Calculated properties

| Crystal | Case | Functional | Specific surface energy [J m-2] |
|---|---|---|---|
| antifluorite K2PtCl6(1 1 0) slab | slab thickness = 6.9 Å | PBEsol | 0.10 |